An In atom (bonded to 5 O; to 4 O without the defect; 3.89 Å from the defect) at interstitial H (charge -1; as H on metal; nearest metals Ga at 1.5 Å, Ga at 2.5 Å, In at 2.6 Å, In at 3.0 Å and In at 3.1 Å) in amorphous In-Ga-Zn oxide (In:Ga:Zn = 2:2:1) was studied in LAK on r2SCAN geometries (remark: such values missed their lab check, which had only other elements; a learned potential made the glass; usually not the lowest form at this charge; includes a lasting rearrangement of the glass), where its ¹¹⁵In nuclear quadrupole coupling constant (C_Q) equals -224 MHz.
B on Mg's site next to Na on Mg's site in MgO in Fm-3m (charge 0, Cs symmetry, local vibrational mode: the 3rd highest of 4, mostly of atoms other than the defect's B and Na) was studied in DFT-r2SCAN (remark: its lab check passed, but had no case like this), where its harmonic frequency equals 852 cm⁻¹ and its harmonic local-mode frequency with boron-10 substituted for the defect's boron-11 atom equals 854 cm⁻¹.
Chlorine at an interstitial site in Al7BN8 in No. 8 (an ordered alloy) was studied in r2SCAN with HSE06 band edges (remark: a lower state may be missing; the guest may have taken a host atom's site), where its most positive stable charge state equals 3 e.
Within RPBE on r2SCAN geometries, Ta on Nb's site at the coherent twin boundary on (112) in Nb in No. 229 (after sliding sideways from the ideal structure) (remark: not checked against measurements) is found to have an E_seg at the site nearest the fault plane, negative for binding of -0.026 eV.